DFT results

monoclinic cadmium magnesium zinc sulfide Cd<sub>2</sub>MgZn<sub>3</sub>S<sub>6</sub> (Pm) was studied in PBE0-1/3, where its computed smallest direct gap equals 4.068 eV.

Within DD-PBE0, cubic cesium thallium aluminum chloride Cs<sub>2</sub>TlAlCl<sub>6</sub> (Fm-3m) (+1.5% equibiaxial strain in (111)) is found to have a computed smallest direct gap of 6.471 eV.

Within PBE0, monoclinic MgCd<sub>3</sub>TeSe<sub>3</sub> (Cm) is found to have a computed smallest direct gap of 2.329 eV.

SrMgSSe (R3m) was studied in LDA+U, where its computed smallest direct gap equals 2.518 eV.